DFT results

HISS run on Al1 N1 Y3 [No. 221], aluminum-site tin (Sn_Al), sublattice concentration 1/8 finished: density of states within about 0.4 eV of the Fermi energy = 0.371 states/eV per atom